Simulation summary

At the GGA-PBEsol level, In$_{2}$PbBr$_{2}$I$_{2}$ in C2/m (+1.6% biaxial strain in the (100) plane) shows a lowest optical phonon at the zone centre (negative if imaginary) of 25.40 cm⁻¹, a mean electronic relative permittivity of 7.156 and a long-wavelength refractive index (mean over directions) of 2.675.
According to GGA-PBEsol, ZrAgGa in I4mm has a lowest optical phonon at the zone centre (negative if imaginary) of 110.8 cm⁻¹, a resistivity from phonons at 300 K (in the basal plane) of 13.76 μΩ cm, a resistivity from phonons at 300 K (along c) of 21.29 μΩ cm, an electron-phonon coupling constant λ of 0.235 and an electrons' mean free path at 300 K of 11.09 nm.
According to r²SCAN, CdSbP in C2 (+1.5% uniaxial strain along [100]) has a lowest optical phonon at the zone centre (negative if imaginary) of 49.33 cm⁻¹.
At the MACE-MPA-0 (machine-learned potential) level, TaVN$_{2}$ in Pmm2 shows a lowest optical phonon at the zone centre (negative if imaginary) of 136.5 cm⁻¹.
At the GGA-PBEsol level, Sr$_{2}$ScO$_{3}$Cl in P4/nmm (-3% uniaxial strain along [110]) shows a lowest optical phonon at the zone centre (negative if imaginary) of 47.30 cm⁻¹, a mean electronic relative permittivity of 3.929 and a long-wavelength refractive index (mean over directions) of 1.982.
At the HSE level, ScNb$_{2}$Mn$_{3}$ in P4/mmm (remark: doubtful: the run may have ended in a false, metastable or unconverged electronic or spin state) shows a lowest optical phonon at the zone centre (negative if imaginary) of 105.0 cm⁻¹.
According to r2SCAN+D3(BJ), W3MoS5Se3 in P3m1 (+0.8% uniaxial strain along [11-20]) has a lowest optical phonon at the zone centre (negative if imaginary) of 16.43 cm⁻¹.
According to PET-MAD-S 1.6 (machine-learned potential), In4As2PSb in I-4 (+1% biaxial strain in the (001) plane) has a lowest optical phonon at the zone centre (negative if imaginary) of 53.81 cm⁻¹.